| Compound | Case | Method | Remark | Result |
|---|---|---|---|---|
| Si–O bond cleavage in Si(OH)F2-OSiH3 (a cluster model of SiO2) by F⁻ in aqueous solution | explicit solvation by 6 further H2O, 1 mol dm⁻³ etchant, by an associative mechanism | ωB97M-V/SMD//B3LYP-D4 | this method missed its lab check | electronic energy of the pre-reaction complex with respect to the separated reactants -47.7 kJ/mol; electronic energy change from the separated reactants to the first transition state (forming the Si-F bond) -50.7 kJ/mol; electronic energy change from the separated reactants to the first intermediate (adduct) -87.0 kJ/mol; relative electronic energy of TS2 (Si–O bond forming, separated reactants = 0) -55.3 kJ/mol; electronic energy of the adduct intermediate IM2 with respect to the separated reactants -77.0 kJ/mol; electronic energy change from the separated reactants to transition state 3 (hydrogen transfer) -43.7 kJ/mol |
| aqueous cleavage of the As-O bond of As(OH)2-OAs(OH)2 (a cluster model of the native oxide of a III-V compound of As) by HF | microsolvated by 3 additional H2O, c(etchant) = 1 mol/L, direct path without an adduct | ωB97M-V/SMD//B3LYP-D4 | this method missed its lab check | electronic energy of the pre-reaction complex with respect to the separated reactants -36.6 kJ/mol; electronic energy of the transition state relative to the separated reactants (As-F forms, As-O breaks and 4 H transfers) 28.5 kJ/mol; electronic energy change from the isolated reactants to the product complex -49.4 kJ/mol |
| acid hydrolysis of the Al–O bond in the Al2O3 cluster model Al(OH)2(H2O)-OAl(OH)2(H2O) by aqueous H3O⁺ | reactants plus 3 explicit H2O, etchant conc. 1 M, hydrolysis route | ωB97M-V/SMD//B3LYP-D4 | this method missed its lab check; includes the metal's uptake of water; the metal may hold too few waters; forms with a further bridge, which can be much lower, were left out | electronic energy of the pre-reaction complex with respect to the separated reactants -129.9 kJ/mol; ΔE‡ for Al–O cleavage relative to separated reactants -86.1 kJ/mol; electronic energy change from the isolated reactants to the product complex -103.0 kJ/mol |
| aqueous reaction in which the HO2⁻ anion oxidizes the germanium–silicon bond of the SiGe model cluster Ge(SiH3)3-SiH3 | 3 extra explicit H2O, [etchant] = 1 M, multistep oxidation pathway | ωB97M-V/SMD//B3LYP-D4 | this method missed its lab check | electronic energy of the pre-reaction complex with respect to the separated reactants -31.2 kJ/mol; electronic energy of the first intermediate relative to the separated reactants (with the bond whole) -53.9 kJ/mol; electronic energy of the second intermediate relative to the separated reactants (with the bond broken and nothing in its place) -66.4 kJ/mol; electronic energy of the third transition state relative to the separated reactants (Ge-O forms and O-O breaks) -21.6 kJ/mol; electronic energy change from the isolated reactants to the product complex -455.6 kJ/mol |
| wet-chemical oxidation by aqueous H2O2 of the Si-Si bond of SiH2-Si on a Si(100)-like edge of a 10-atom Si cage cluster passivated with H | 3 extra explicit H2O, [etchant] = 1 M, multistep oxidation pathway | ωB97M-V/SMD//B3LYP-D4 | this method missed its lab check | electronic energy of the pre-reaction complex with respect to the separated reactants -24.2 kJ/mol; electronic energy of the first saddle point (Si–O bond making with 2 H transfers) relative to the separated-reactant asymptote 54.2 kJ/mol; electronic energy of the intermediate relative to the separated reactants (with the bond whole) 52.3 kJ/mol; electronic energy of the second transition state relative to the separated reactants (Si-O forms, Si-Si breaks and O-O breaks) 75.5 kJ/mol; electronic energy change from the isolated reactants to the product complex -495.3 kJ/mol |
| aqueous-phase HF attack cleaving the B–O linkage of a BF2-OSi(OH)3 cluster representing borosilicate glass | explicit solvation by 3 further H2O, 1 mol dm⁻³ etchant, by an associative mechanism | ωB97M-V/SMD//B3LYP-D4 | this method missed its lab check | electronic energy of the pre-reaction complex with respect to the separated reactants -44.4 kJ/mol; E_elec rel. to isolated reactants (TS1, B-F formation/H transfer) -42.4 kJ/mol; electronic energy of the adduct intermediate relative to the separated reactants -112.1 kJ/mol; electronic energy change from the isolated reactants to the product complex -104.5 kJ/mol |
| aqueous etch step in which acetic acid breaks the Si-O bond of the SiO2 model cluster Si(OH)F2-OSiH3 | explicit solvation by 3 further H2O, 1 mol dm⁻³ etchant, by an associative mechanism | ωB97M-V/SMD//B3LYP-D4 | this method missed its lab check | electronic energy of the pre-reaction complex with respect to the separated reactants -45.7 kJ/mol; electronic energy change from the separated reactants to the first transition state (forming the Si-O bond) -25.6 kJ/mol; electronic energy of the adduct intermediate relative to the separated reactants -31.8 kJ/mol; electronic energy of the second transition state (Si–O bond breaking with 2 hydrogen transfers) with respect to the isolated reactants 17.2 kJ/mol; electronic energy change from the isolated reactants to the product complex -11.2 kJ/mol |
| Si-C bond breaking by aqueous F⁻/NH4⁺ etchant in the SiF3-CH3 cluster model of low-k carbon-doped oxide | 3 additional explicit water molecules, 1 M preassociated etchant, associative pathway | ωB97M-V/SMD//B3LYP-D4 | this method missed its lab check | electronic energy of the pre-reaction complex with respect to the separated reactants -25.3 kJ/mol; electronic energy change from the separated reactants to the first transition state (forming the Si-F bond) -24.8 kJ/mol; electronic energy change from the separated reactants to the first intermediate (adduct) -65.0 kJ/mol; relative electronic energy of TS2 (Si–O bond forming, separated reactants = 0) -39.1 kJ/mol; electronic energy of the adduct intermediate IM2 with respect to the separated reactants -48.5 kJ/mol; electronic energy of TS3 (Si–C bond cleavage and H transfer) relative to separated reactants 61.9 kJ/mol |
| aqueous cleavage of the Si-Si bond of Si(OH)3-SiH2BH3⁻ (a cluster model of boron-doped silicon) by F⁻ | explicit solvation by 3 further H2O, 1 mol dm⁻³ etchant, by an associative mechanism | ωB97M-V/SMD//B3LYP-D4 | this method missed its lab check; continuum solvation is poor at so high a charge | electronic energy of the pre-reaction complex with respect to the separated reactants -57.3 kJ/mol; electronic energy change from the separated reactants to the first transition state (forming the Si-F bond) -19.3 kJ/mol; electronic energy of the adduct intermediate relative to the separated reactants -28.9 kJ/mol; electronic energy of the second transition state relative to the separated reactants (Si-Si breaks and H transfer) 39.5 kJ/mol; electronic energy change from the isolated reactants to the product complex -149.3 kJ/mol |
| rupture of the Si–O bond of Si(OH)3-OSi(OH)3 (a molecular model of SiO2) by H2PO4⁻-assisted water attack in aqueous medium | explicit solvation by 3 further H2O, 1 mol dm⁻³ etchant, by an associative mechanism | ωB97M-V/SMD//B3LYP-D4 | this method missed its lab check | electronic energy of the pre-reaction complex with respect to the separated reactants -86.3 kJ/mol; E_elec rel. to isolated reactants (TS1, Si-O formation/H transfer) -12.6 kJ/mol; electronic energy of the adduct intermediate relative to the separated reactants -30.7 kJ/mol; E_elec(TS2, Si–O breaking and H transfer) − E_elec(separated reactants) -17.6 kJ/mol; electronic energy change from the isolated reactants to the product complex -62.6 kJ/mol |
| wet-etch step in which HF in water breaks the Si-C bond of the SiC or SiCO model cluster Si(CH2SiH3)(OH)2-CH2SiH3 | dissociative route in 1 M etchant with 3 extra explicit solvent waters | ωB97M-V/SMD//B3LYP-D4 | this method missed its lab check | electronic energy of the pre-reaction complex with respect to the separated reactants -33.0 kJ/mol; electronic energy of the first transition state relative to the separated reactants (Si-C breaks and H transfer) 106.6 kJ/mol; electronic energy of the first intermediate relative to the separated reactants (with the bond broken and nothing in its place) 60.9 kJ/mol; ΔE(TS2, 2 H transfers) relative to separated reactants 89.6 kJ/mol; electronic energy of the second intermediate relative to the separated reactants (with the bond broken and nothing in its place) 76.5 kJ/mol; electronic energy change from the isolated reactants to the product complex -141.6 kJ/mol |
| the aqueous oxidation of the Si-H bond of Si(SiH3)3-H (a cluster model of silicon) by H2O2 with HCl | 3 further explicit waters, etchant at 1 mol/L, its parts already together, one-step oxidation | ωB97M-V/SMD//B3LYP-D4 | this method missed its lab check | electronic energy of the pre-reaction complex with respect to the separated reactants -23.6 kJ/mol; electronic energy change from the isolated reactants to the product complex -448.2 kJ/mol |
| Si–O bond cleavage in Si(OSiH3)2(OH)-OH (a cluster model of SiO2) by F⁻ in aqueous solution | explicit solvation by 3 further H2O, 1 mol dm⁻³ etchant, by an associative mechanism | ωB97M-V/SMD//B3LYP-D4 | this method missed its lab check | electronic energy of the pre-reaction complex with respect to the separated reactants -61.4 kJ/mol; electronic energy change from the separated reactants to the first transition state (forming the Si-F bond) -44.6 kJ/mol; electronic energy of the adduct intermediate relative to the separated reactants -61.8 kJ/mol; electronic energy of the second transition state (Si–O bond breaking with 2 hydrogen transfers) with respect to the isolated reactants 6.2 kJ/mol; electronic energy change from the isolated reactants to the product complex -44.8 kJ/mol |
| Ga-N cleavage by HCl(aq) in a model of GaN in alkali (cluster: [Ga(OH)3-NH2]⁻) | 3 extra explicit H2O, [preassociated etchant] = 1 M, via initial coordination of the entering group to the metal | ωB97M-V/SMD//B3LYP-D4 | this method missed its lab check; includes the metal's uptake of water; the metal may hold too few waters | electronic energy of the pre-reaction complex with respect to the separated reactants -171.3 kJ/mol; electronic energy change from the separated reactants to the first transition state (forming the Ga-Cl bond) -164.9 kJ/mol; relative electronic energy of the intermediate with the bond uncleaved and a new ligand other than water at the metal center (separated reactants = 0) -167.2 kJ/mol; relative electronic energy of TS2 (Ga-N scission, separated reactants as zero) -135.9 kJ/mol; electronic energy change from the isolated reactants to the product complex -146.5 kJ/mol |
| H3PO4-assisted hydrolysis of the Si–N bond in the SiCN cluster model Si(CH3)(NH2)2-NHSiH3 in aqueous solution | explicit solvation by 3 further H2O, 1 mol dm⁻³ etchant, by an associative mechanism | ωB97M-V/SMD//B3LYP-D4 | this method missed its lab check | electronic energy of the pre-reaction complex with respect to the separated reactants -83.2 kJ/mol; electronic energy change from the separated reactants to the first transition state (forming the Si-O bond) -55.8 kJ/mol; electronic energy change from the separated reactants to the first intermediate (adduct) -90.6 kJ/mol; ΔE(TS2, 2 H transfers) relative to separated reactants -68.7 kJ/mol; electronic energy of the adduct intermediate IM2 with respect to the separated reactants -134.1 kJ/mol; electronic energy change from the separated reactants to transition state 3 (hydrogen transfer) -94.7 kJ/mol |
| the aqueous cleavage of the Al-O bond of [Al(OH)3-OSi(OH)3]⁻ (a cluster model of a silicate of Al) by HF with H3O⁺ | 3 further explicit waters, etchant at 1 mol/L, its parts already together, a path on which the metal first binds the new group | ωB97M-V/SMD//B3LYP-D4 | this method missed its lab check; includes the metal's uptake of water; the metal may hold too few waters; forms with a further bridge, which can be much lower, were left out | electronic energy of the pre-reaction complex with respect to the separated reactants -122.6 kJ/mol; electronic energy change from the separated reactants to the first transition state (forming the Al-F bond) -92.2 kJ/mol; ΔE_elec of Int1 (incoming non-aqua ligand coordinated to the metal, bond not yet cleaved) relative to infinitely separated reactants -157.0 kJ/mol; electronic energy of the second saddle point (H transfer) relative to the separated-reactant asymptote -126.0 kJ/mol; second-intermediate electronic energy (bond not yet cleaved, incoming non-water group coordinated to the metal, zero at infinitely separated reactants) -132.8 kJ/mol; relative electronic energy of TS3 (Al-O scission, separated reactants set to zero) -127.6 kJ/mol |
| oxidation of the Si–Si bond in the silicon cluster model Si(SiH3)3-SiH3 by HO2⁻ in aqueous solution | 3 extra explicit H2O, [etchant] = 1 M, multistep oxidation pathway | ωB97M-V/SMD//B3LYP-D4 | this method missed its lab check; a structure keeps a stray imaginary mode | electronic energy of the pre-reaction complex with respect to the separated reactants -32.2 kJ/mol |
| reaction of H3PO4 with Si(NH2)3–NHCH3 (model compound for SiCN) that cleaves the Si–N linkage in aqueous solution | explicit solvation by 3 further H2O, 1 mol dm⁻³ etchant, by an associative mechanism | ωB97M-V/SMD//B3LYP-D4 | this method missed its lab check | electronic energy of the pre-reaction complex with respect to the separated reactants -99.7 kJ/mol; E_elec rel. to isolated reactants (TS1, Si-O formation/H transfer) -82.1 kJ/mol; electronic energy change from the separated reactants to the first intermediate (adduct) -181.5 kJ/mol; electronic energy of the second saddle point (H transfer) relative to the separated-reactant asymptote -143.7 kJ/mol; electronic energy of the adduct intermediate IM2 with respect to the separated reactants -168.7 kJ/mol; E_elec of the Si–O bond-forming transition state TS3 relative to the sum of the isolated reactant energies -149.6 kJ/mol |
| the aqueous cleavage of the Ge-Si bond of Ge(OH)3-SiH3 (a cluster model of SiGe) by F⁻ | 3 further explicit waters, etchant at 1 mol/L, associative path | ωB97M-V/SMD//B3LYP-D4 | this method missed its lab check | electronic energy of the pre-reaction complex with respect to the separated reactants -56.8 kJ/mol; electronic energy change from the separated reactants to the first transition state (forming the Ge-F bond) -40.4 kJ/mol; electronic energy change from the separated reactants to the first intermediate (adduct) -48.8 kJ/mol; relative electronic energy of TS2 (Ge-Si scission, separated reactants as zero) 71.7 kJ/mol; electronic energy of the bond-cleaved second intermediate (new substituent at the center) measured from the reactants at infinite separation 65.5 kJ/mol; electronic energy change from the separated reactants to transition state 3 (hydrogen transfer) 79.5 kJ/mol |
| reaction of HCl with GeH2(OH)–SGeH3 (model compound for GeS2) that cleaves the Ge–S linkage in aqueous solution | direct mechanism with no adduct intermediate, 3 additional explicit waters, preformed etchant complex at 1 mol/L | ωB97M-V/SMD//B3LYP-D4 | this method missed its lab check | electronic energy of the pre-reaction complex with respect to the separated reactants -42.3 kJ/mol; electronic energy of the transition state relative to the separated reactants (Ge-Cl forms, Ge-S breaks and H transfer) 25.1 kJ/mol; electronic energy change from the isolated reactants to the product complex -22.6 kJ/mol |
| aqueous-phase oxidation of the silicon–hydrogen bond in SiF3-H by peroxyacetic acid | 3 extra explicit H2O, [etchant] = 1 M, multistep oxidation pathway | ωB97M-V/SMD//B3LYP-D4 | this method missed its lab check | electronic energy of the pre-reaction complex with respect to the separated reactants -19.6 kJ/mol; E_elec rel. to isolated reactants (TS1, Si-O formation/H transfer) -19.9 kJ/mol; electronic energy of the adduct intermediate relative to the separated reactants -35.1 kJ/mol; electronic energy change from the isolated reactants to the product complex -507.8 kJ/mol |
| the aqueous oxidation of the Si-Si bond of SiH2(SiH3)-SiH3 (a cluster model of silicon) by Br2 | 3 further explicit waters, etchant at 1 mol/L, one-step oxidation | ωB97M-V/SMD//B3LYP-D4 | this method missed its lab check | electronic energy of the pre-reaction complex with respect to the separated reactants -23.5 kJ/mol; electronic energy of the transition state relative to the separated reactants (Si-Br forms, Si-O forms, Si-Si breaks and Br-Br breaks) 42.1 kJ/mol; electronic energy change from the isolated reactants to the product complex -352.0 kJ/mol |
| reaction of H3PO4 with Zr(OH)3–OZr(OH)3 (model compound for ZrO2) that cleaves the Zr–O linkage in aqueous solution | pathway with the entering group first bound to the metal, at 1 M etchant with 3 more explicit waters | ωB97M-V/SMD//B3LYP-D4 | this method missed its lab check; includes the metal's uptake of water; the metal may hold too few waters; forms with a further bridge, which can be much lower, were left out | electronic energy of the pre-reaction complex with respect to the separated reactants -169.9 kJ/mol; electronic energy change from the separated reactants to the first transition state (forming the Zr-O bond) -158.8 kJ/mol; ΔE_elec of Int1 (incoming non-aqua ligand coordinated to the metal, bond not yet cleaved) relative to infinitely separated reactants -209.2 kJ/mol; relative electronic energy of TS2 (Zr–O bond forming, separated reactants = 0) -166.4 kJ/mol; second-intermediate electronic energy (bond not yet cleaved, incoming non-water group coordinated to the metal, zero at infinitely separated reactants) -205.3 kJ/mol; ΔE(TS3) vs. separated reactants (2 H transfers) -157.6 kJ/mol |
| oxidation of the Ge–Si bond in the SiGe cluster model Ge(SiH3)(OH)2-SiH3 by H2O2 in aqueous solution | 4 extra explicit H2O, [etchant] = 1 M, multistep oxidation pathway | ωB97M-V/SMD//B3LYP-D4 | this method missed its lab check | electronic energy of the pre-reaction complex with respect to the separated reactants -45.0 kJ/mol; electronic energy of the first saddle point (Si–O bond making with 2 H transfers) relative to the separated-reactant asymptote 12.6 kJ/mol; electronic energy of the intermediate relative to the separated reactants (with the bond whole) 6.8 kJ/mol; electronic energy of the second transition state relative to the separated reactants (Ge-O forms, Ge-Si breaks, O-O breaks and 3 H transfers) 36.7 kJ/mol; electronic energy change from the isolated reactants to the product complex -505.7 kJ/mol |